Computed values

r2SCAN+rVV10 predicts that the etch step (*CH2)2(*O)SiF + H(g) → (*CH2)2SiF• + *OH (H• breaking the Si-O back bond, from the O side; CH2 in place of two of the site's O neighbours) on α-cristobalite SiO2(101) with 4.9 single silanols per nm² (1.63 nm² cell) has a O-H distance at the transition state (a bond that the reaction forms) of 1.14 Å, a scissile Si–O bond length in the transition structure of 1.83 Å and a ν_imag(TS) (lower bound) of 749 cm⁻¹.